DFT results

We ran r2SCAN+rVV10 on WV2S6 (space group R-3) and found that its C33 is 44.61 GPa, its C44 is 15.64 GPa and its Poisson's ratio (Hill) is 0.210.